Computed values

InMn3B (Pm-3m, #221) / r2SCAN / atomic volume 14.2 Å3/atom
IrWSi (Pnma, #62) / r2SCAN / bulk modulus B_0 290 GPa
OsKI6 (R-3, #148) / r²SCAN+rVV10 / ΔH_f -0.33 eV/atom
Fe2CaB2 (I4/mmm, #139) / PBE / ΔH_f -0.27 eV/atom
Li2GaMoO4 (Cc) / r²SCAN+U / ρ 5.29 g/cm^3 / decomposition energy (negative if stable) 51 meV/atom
HfZrCo4 (F-43m) / r2SCAN / ΔH_f -0.24 eV/atom
L12 RhMn3 (Pm-3m, #221) / r2SCAN / ρ 7.91 g/cm^3 / atomization energy per atom 4.11 eV/atom / electronic density of states at the Fermi level N(E_F) 0.36 per eV per atom
SnPtI6 (R3, #146), gap: HSE06, wavelength: 589, thickness: 500 / an independent-particle absorption spectrum (r²SCAN+rVV10, shifted to HSE06's gap) / calculated energy of the absorption threshold above the fundamental gap 0.27 eV / spread in the absorption edge across light polarizations 0.06 eV / linear absorption coefficient at a wavelength of 589 nm 22.07 per μm / maximum theoretical power conversion efficiency (PCE) of a solar absorber layer 500 nm thick 24.0 % / real part of the complex refractive index at 589 nm 3.66 / Δn(589 nm) 0.605